trigonal Li2MgPb3 (P-3m1, No. 164) by r2SCAN with the coupling to phonons -> electronic heat capacity coefficient γel (r2SCAN functional) 8.88 mJ/(mol K²)